DD-RSH-CAM+SOC gives PbSrNa2Cl6 (R3) (under +2.25% shear between [11-20] and [1-100]) a calculated band gap of 6.35 eV.
HSEsol gives Zn2MgSr (Amm2) a calculated band gap of 0.00 eV.
sX-LDA gives KBaOH (P4/nmm) a calculated band gap of 1.54 eV.
PBEsol predicts that Be3HgS2Se2 (Pmm2) (+1.6% (001) biaxial strain) has a calculated band gap of 1.54 eV.